Computed values

crystal & symmetry & case & expt. & functional & formation energy from the elements [eV per atom] \\
\hline
Mg5Cd3Ta4O18 & P3 & - & - & r²SCAN+rVV10 & -2.78 \\
monoclinic Rb₂ZrS₂F₂ & C2/m, monoclinic & - & - & r²SCAN+rVV10 & -2.63 \\
cubic Na₃AlF₆ & Ia-3d, cubic & no spin & Na3AlF6 (cryolite, P21/c): formation enthalpy -3283 kJ/mol, or -3.4028 eV/atom (298.15 K) & r²SCAN+rVV10 & -3.33 \\
CsSn2 & P-3m1 & - & - & PBEsol & -0.21 \\